Computed values

Q: What does r2SCAN+rVV10 give for a shorted capacitor of wurtzite Al0.67Sc0.33N (0001) between Ti-ended TiN(111) electrodes (8 cation planes thick, ordered alloy with zigzag chains of the rarer cation, rock-salt TiN strained to fit the film, abrupt single-domain model, polarized from bottom to top, with one added N atom in the bottom electrode, one per 55 Å², neutral cell) (remark: not checked against measurements; the electrode is strained by up to 5.6%; an electrode reconstructed; the added atom left the layer that it was put in)?
A: The distance from the added N to the nearest Ti (after relaxation) is 1.89 Å and the distance from the added N to the nearest N (after relaxation) is 1.30 Å.